Within PBEsol ΔSCF on r2SCAN+rVV10 geometries, a Zr atom (in C12H34N4Zr; bonded to 4 N, and to O of the surface) of reacted Zr(NEtMe)4 (turned into C12H34N4Zr (with H2 from the slab, on O)) on silanol-terminated SiO₂ (α-cristobalite, (101) face) with 4.9 single ≡Si–OH sites per nm² (at a coverage of 0.61/nm²) (remark: its lab check passed, but had no case like this; its calibration, in a metal, may not carry over; other products may be lower; less sure for a transition metal in a compound) is found to have a binding energy Eb of the zirconium 3d5/2 level with respect to the vacuum level of the surface without adsorbates (calibrated to one measured line) of 186.55 eV.
Within HSE06 on r2SCAN+rVV10 geometries, Y(Hf) substitutional point defect at the 180° domain wall with (100) wall plane in FE orthorhombic Pca2_1 HfO₂ (with the tetragonal pattern reversed and the polar layers in register, charge -1, defect at (0, 0, 0) of the non-polar parent's cell, one defect per 51 Å² of wall, wall moving with oxygen crossing the cation plane) (remark: not checked against measurements; uncorrected for its images' field, which can attract the wall) is found to have an activation energy of the single wall step that crosses the defect, taken in the easier direction of 0.053 eV, an activation energy of the single wall step that crosses the defect, taken in the harder direction of 0.234 eV, an Ea for domain-wall motion past the defect (overall, easy direction) of 0.265 eV and a ΔE_barrier for the DW to pass the defect, overall, harder direction of 0.274 eV.
Within transition-state theory on r2SCAN+rVV10, the reaction O-[C3H9Si]* + Hf(NMe2)4 → O-Hf(NMe2)3* + [C3H9Si]NMe2 (Hf(NMe2)4 = tetrakis(dimethylamido)hafnium) at a full inhibitor layer of chlorotrimethylsilane (bound by SiMe3Cl + H* → SiC3H9* + HCl; 2.5 per nm²) on amorphous HfO₂ film surface with an areal OH density of 6.7/nm² (lateral cell area 1.19 nm², under 10 Pa of gas) (remark: not checked against measurements; an unconfirmed saddle; one patch of a glass that a learned potential made; other bonds change too; with estimated vibrations) is found to have a base-10 logarithm of the per-site net rate in s⁻¹ at 150 °C, assuming no competing reactions of -20.0, a base-10 logarithm of the per-site net rate in s⁻¹ at 250 °C, assuming no competing reactions of -17.7 and a base-10 logarithm of the per-site net rate in s⁻¹ at 350 °C, assuming no competing reactions of -16.1.
one Hf atom on a perfect, vacancy-free 1H-MoSe₂ ML sheet (freestanding) was studied in r2SCAN+rVV10 (remark: not checked against measurements; the top is a crossing of two electronic states; a lower path may be missing; the highest hop lies on one face, not in the crossing; assumes that the spin changes freely; a lower state that displaces an atom of the sheet isn't counted), where its energy barrier for passing through the monolayer from its lowest-energy site equals 1.67 eV.
Within PBE0-D3(BJ)//ωB97X-D3(BJ), the gas-phase dissociation Ni(MeCp)(OH) → Ni(MeCp) + OH (remark: not checked against measurements) is found to have a BDE(0 K) of 4.10 eV.
Within PBEsol on rescaled r2SCAN geometries, a free-standing 0.67 nm thick (112) film of tetragonal tantalum arsenide (TaAs) (space group I4₁md, No. 109) (thickness: 6 atomic layers, surfaces: nonequivalent, top termination: Ta) (remark: functionals differ widely on its moments) is found to have a density of states at the Fermi level of 0.738 states/(eV atom).
t-phase ZrO₂ (space group P42/nmc) with 6.25 cation% Si (+3% biaxial strain relative to the polar phase's (111) plane, lowest-energy orientation for this phase, one Zr₃₀Si₂O₆₄ SQS cell) was studied in DFT (r2SCAN) (remark: not checked against measurements; the tetragonal cell is distorted, and is tetragonal only on average), where its ⟨ε∞⟩ equals 4.88.
gaseous MgEt(OH) (name: ethyl(hydroxo)magnesium) was studied in binary-encounter-Bethe (BEB) theory on Hartree-Fock orbitals with an ωB97M-V threshold (remark: not checked against measurements), where its k_ion (Maxwellian electrons, kBT = 2 eV) equals 3.4e-16 m³/s, its k_ion (Maxwellian electrons, kBT = 3 eV) equals 2.5e-15 m³/s, its k_ion (Maxwellian electrons, kBT = 5 eV) equals 1.5e-14 m³/s and its k_ion (Maxwellian electrons, kBT = 10 eV) equals 7.5e-14 m³/s.
Within ωB97M-V/SMD//B3LYP-D4, Si–O bond cleavage by HF in the low-k organosilicate cluster model Si(OSiH₃)₂(CH₃)-OSiH₃ in aqueous solution (3 added explicit waters, c(etchant) = 1 mol/L, along the associative path) (remark: this method missed its lab check; the change with temperature is unreliable) is found to have a largest free energy barrier at 80 °C measured from the reactants or any preceding minimum of 83.1 kJ/mol and a per-bond log10 TST rate (rate in s⁻¹) for 1 M etchant at T = 80 °C of 0.6.
Fe incorporated on the Si sublattice (FeSi) in β-Si₃N₄ (charge state -1, 5 unpaired electrons, free-carrier scattering neglected, directionally averaged) was studied in r2SCAN + T-matrix and Boltzmann transport (remark: this method missed its lab check on dopants that give free carriers; the defect's scattering is probably a little low; leaves out scattering by the defect's spin or reorientation; this method makes the pure crystal's conductivity far too high), where its phonon thermal conductivity at 300 K and a defect density of 1 × 10¹⁷ cm⁻³ equals 204 W/m·K, its lattice thermal conductivity (LTC) with 1 × 10^18 defects/cm^3 at T = 300 K equals 200 W/m·K, its lattice thermal conductivity at 300 K for a defect concentration of 1 × 10¹⁹ cm⁻³ equals 171 W/m·K, its phonon thermal conductivity at 300 K and a defect density of 1 × 10²⁰ cm⁻³ equals 94.7 W/m·K and its phonon heat conductivity for 1 × 10²¹ defects per cubic centimeter at 300 K equals 39.1 W/m·K.
Within LAK on r2SCAN geometries, a Zn atom (neighbours O at 1.95, 1.96, 1.99 and 2.00 Å; nearest metal Zn at 3.04 Å; 2.65 Å from the defect) at interstitial H (charge 0; as H on metal; nearest metals Ga at 1.8 Å, Zn at 2.6 Å, Zn at 2.7 Å, Ga at 2.7 Å and In at 3.1 Å) in a-InGaZnO (In:Ga:Zn = 5:1:6) (remark: a learned potential made the glass; this form is never the stable one in HSE06) is found to have an integrated s spin density within the atom's PAW sphere of -0.002 electrons, a p-projected spin density integrated over the atomic PAW sphere of -0.002 electrons and a l = 2 spin population in the atom's PAW augmentation sphere of 0.001 electrons.
the reaction Ni(CH2CHCH2)Cp(g) + 23 Al(CH3)2Cl(g) → NiAl3(s) + 17/2 AlCp(g) + 23/2 Al(CH3)Cl2(g) + 71/2 H2(g) was studied in CCSD(T) with measured sublimation enthalpies and rev-vdW-DF2's formation energy of the solid, where its reaction enthalpy at 298 K equals 23.26 eV.
Within r2SCAN ΔSCF, an In atom (neighbours O at 2.01, 2.01, 2.03, 2.23 and 2.27 Å; nearest metal In at 3.08 Å) in amorphous InGaZnO4 of low density (5.53 g/cm³) (defect-free, quenched sample 5) (remark: not checked against measurements; a learned potential made the glass) is found to have a ΔBE(In 3d) relative to the In mean in the defect-free film of -0.13 eV.
Within hybrid DFT (HSE06), trigonal intermetallic Cu₂Al₃ (space group P-3m1, No. 164) (crystal structure from r2SCAN) is found to have a ballistic-limit conductance per cross-sectional area, current crossing the (0001) plane of 0.552 ×10¹⁵ S/m², a ballistic-limit conductance per cross-sectional area, current crossing the (10-10) plane of 0.573 ×10¹⁵ S/m², a ballistic-limit conductance per cross-sectional area, current crossing the (11-20) plane of 0.564 ×10¹⁵ S/m² and a ballistic-limit conductance per cross-sectional area, current crossing the (10-11) plane of 0.565 ×10¹⁵ S/m².
Within hybrid DFT (HSE06), substitutional F at the O site in an amorphous Ta₂O₅ stack between TiN(001) electrodes (2.0 angstrom from the electrode's outer atomic plane at interface no. 1, bonding partners 2 Ta and 1 Ti, 8.6×10¹³ per square centimetre) (remark: one site in one model; includes another atom's leaving its site; includes a wider rearrangement of the stack; not checked against measurements) is found to have an E^f at EF of the metal electrode, vs. F₂ and O₂ molecules of 0.73 eV.
A Zn atom (in C2H5Zn; bonded to C, and to 3 W of the surface) of reacted ZnEt2 (split into C2H5Zn (on W) and C2H5 (on W)) on clean W(110) (at a coverage of 0.88/nm²) was studied in r2SCAN+rVV10 (remark: other products may be lower), where its Zn-C bond distance equals 1.96 Å, its shortest Zn–W_surf bond distance equals 2.71 Å, its distance from Zn to the farthest surface W atom bonded to it equals 2.80 Å and its height along the surface normal, measured from the adsorbate-free slab's topmost heavy atom equals 2.1 Å.
the first intermediate in the aqueous cleavage of the Ge-O bond of Ge(OH)2F-OSiH3 (a cluster model of SiGe's oxide) by F⁻ (3 further explicit waters, etchant at 1 mol/L, associative path; at this point: adduct) was studied in ωB97M-V/SMD//B3LYP-D4, where its Wiberg bond index (WBI) for the Ge-O bond to the departing group equals 0.70, its IAO charge on the central Ge atom equals 1.80 e and its net atomic charge of the leaving O from IAO population analysis equals -0.98 e.
Va_Si-mediated As_Si diffusion in C54-TiSi₂ (path: the lowest for long-range travel along one line) was studied in RPBE (remark: a rival form or path lies close; not checked against measurements), where its lowest eigenvalue of the saddle-point elastic dipole tensor relative to the orientation-averaged ground state (positive for lattice expansion) equals 1.3 eV, its middle eigenvalue of ΔP = P_saddle − ⟨P_ground state⟩, with ⟨ ⟩ the average over orientations (positive for lattice expansion) equals 3.8 eV and its largest eigenvalue of ΔPij = Pij(saddle) − ⟨Pij(ground state)⟩ averaged over orientations (positive for lattice expansion) equals 4.6 eV.
Within r2SCAN + T-matrix and Boltzmann transport, Zr incorporated on the In sublattice (ZrIn) in indium phosphide (InP) (defects of charge +1, ignoring scattering from mobile carriers) (remark: this method missed its lab check on dopants that give free carriers; the defect's scattering is probably a little low) is found to have a critical defect concentration for a 10% drop in κL at 300 K of 6.1e+18 per cm³ and a critical defect concentration for a 50% drop in κL at 300 K of 8.7e+19 per cm³.
Within ωB97M-V/C-PCM//B3LYP-D4 with no outer waters and a literature proton hydration energy, the reaction [Cu(C₄H₅O₆)(H₂O)₅]⁺ ⇌ [Cu(C₄H₄O₆)(H₂O)₃] + 2 H₂O + H⁺ in aqueous solution (ligand, in any protonation state: L-tartrate) (remark: the same calculation in ωB97M-V/SMD missed its lab check) is found to have a pK_a at 25 °C of -3.1.
gaseous BH2(nPr) was studied in PBE0-D3(BJ), where its electric dipole moment equals 0.76 D, its E_HOMO equals -8.64 eV, its theoretical energy difference between the LUMO and the HOMO equals 7.43 eV, its zero-point vibrational correction equals 297.3 kJ/mol, its standard-state entropy at 298 K equals 314 J/(mol K) and its ω of the strongest IR band (harmonic) equals 2635 1/cm.
the gas-phase dissociative ionization e⁻ + AsH(tBu) → As(tBu) + H⁺ + 2 e⁻ was studied in B2GP-PLYP-D3(BJ)//ωB97X-D3(BJ) (remark: not checked against measurements), where its reaction threshold energy from thermochemistry at 0 K equals 16.42 eV.
solid Rh(C8H12)(C9H7) (C8H12 has SMILES CC1=C(C)C(C)=C1C, C9H7 has SMILES c1cc[c-]2cccc2c1) (molecular crystal, space group P21, 2 formula units per primitive cell, hypothetical packing copied from the Co analogue) was studied in PBE0-D4//rev-vdW-DF2 (remark: the same calculation in rev-vdW-DF2 missed its lab check on differences between like compounds), where its electronic sublimation energy (no vibrational corrections) equals 95.0 kJ/mol, its heat of sublimation at 298 K equals 89.6 kJ/mol and its D4 vdW part of the vibrationless sublimation energy equals 108.8 kJ/mol.
L12 ZrRh₃ was studied in TASK (remark: not checked against measurements), where its ballistic-limit conductance per cross-sectional area, current crossing the (001) plane equals 0.994 ×10¹⁵ S/m², its ballistic-limit conductance per cross-sectional area, current crossing the (110) plane equals 1.03 ×10¹⁵ S/m², its ballistic-limit conductance per cross-sectional area, current crossing the (111) plane equals 1.06 ×10¹⁵ S/m² and its average Sharvin conductance per unit area over all plane orientations equals 1.03 ×10¹⁵ S/m².